FeRh2Ir (space group I4/mmm) | DFT (r2SCAN) | plasma frequency ω<sub>p</sub>: 2.83 eV | rms band velocity at the Fermi level: 2.79 ×10⁵ m/s | resistivity–mean free path product (ρλ): 18.7 ×10⁻¹⁶ Ω m² | ħω_p,min: 2.74 eV | maximum plasma frequency: 2.99 eV | electrical resistivity times electron mean free path (ρ·λ) for transport along the best axis: 16.1 ×10⁻¹⁶ Ω m²